Formula & Space group & Case & Theory & Energy difference ΔE with respect to the R3 arrangement having 25% dissimilar-atom pairs [meV atom⁻¹] \\
\hline
Mg2GeSiO6 & R3 & R3 order with 100% unlike pairs & MACE-MPA-0 (machine-learned potential) & 104.2 \\